DFT results

crystal  symmetry  system  theory  remark  result
diamond cubic Si  Fd-3m, cubic  Au–Li defect pair (Au_{Si}–Liᵢ), minimum-energy configuration at every charge state  hybrid DFT (HSE06)  the spin is unsure  (+1/0) charge transition level above the VBM at -1.5% hydrostatic volume change 0.254 eV; (+1/0) charge transition level above the VBM at +1.5% hydrostatic volume change 0.271 eV; thermodynamic transition level +1/0 above the valence band edge for -2% biaxial strain on (001), in the most stable defect orientation 0.051 eV; thermodynamic transition level +1/0 above the valence band edge for +2% biaxial strain on (001), in the most stable defect orientation 0.050 eV; thermodynamic transition level (+1/0) relative to the valence band maximum, uniaxial stress along [110] giving -1% strain, energetically preferred orientation 0.157 eV; thermodynamic transition level (+1/0) relative to the valence band maximum, uniaxial stress along [110] giving +1% strain, energetically preferred orientation 0.174 eV
hexagonal La₂O₃  P-3m1, trigonal  Hf–H defect pair (Hf_{La}–Hᵢ), minimum-energy configuration at every charge state  hybrid DFT (HSE06)  not checked against measurements  (+2/0) charge transition level above the VBM at -1.5% hydrostatic volume change 3.341 eV; (+2/0) charge transition level above the VBM at +1.5% hydrostatic volume change 3.360 eV; (+2/0) charge transition level above the VBM at -2% biaxial strain in the (001) plane 3.284 eV; (+2/0) charge transition level above the VBM at +2% biaxial strain in the (001) plane 3.305 eV; thermodynamic transition level (+2/0) relative to the valence band maximum, uniaxial stress along [100] giving -1% strain, energetically preferred orientation 3.318 eV; thermodynamic transition level (+2/0) relative to the valence band maximum, uniaxial stress along [100] giving +1% strain, energetically preferred orientation 3.343 eV